DFT results

tetragonal ordered Mg₀.₂₅Cd₀.₅Zn₀.₂₅Te (No. 82); HSEsol; net magnetization 0.00 μ_B/atom